[HSEsol] Mg27Cd8SnTe36 (space group P-4m2): calculated band gap = 1.5 eV
[HSE] BaSr2Be2O3TeSe (space group R3): calculated band gap = 3.2 eV
[r²SCAN+U] GaCrO3 (space group C2/c): bulk elastic modulus = 192 GPa
[r²SCAN] CdAl2SnAs4 (space group I-4), (110) surface plane (remark: may be polar): E_surf = 0.7 J m-2
[r²SCAN+rVV10] CsLa2Y2Te5 (space group R-3m), (0001) surface plane: E_surf = 0.4 J m-2
[r²SCAN] TlBa4In3O10 (space group Pma2), (211) surface plane: E_surf = 1.0 J m-2
[r²SCAN] Li3LaPt2In2 (space group R-3m): formation energy per atom = -0.7 eV per atom
[r²SCAN+rVV10] TiS2 (space group Pnma): calculated band gap = 0.4 eV [lab value: TiS2 (C6, P-3m1): optical gap 0.7 eV (298 K, Ti1+xS2, x near 0)]